First-principles data

Calculations on NaSc6RuI12 (space group R-3) with hybrid DFT (HSE06) yield a computed smallest direct gap of 1.16 eV.